Simulation summary

gaseous V(CF3)4; PBE0-D3(BJ); V-C distance (centre to ligand) 2.019 Å; intrinsic atomic orbital charge on the central V 1.11 e; Bader charge on the central V 1.77 e
gaseous V(iPr)4; PBE0-D3(BJ); V-C distance (centre to ligand) 2.019 Å; intrinsic atomic orbital charge on the central V 1.23 e; Bader charge on the central V 1.66 e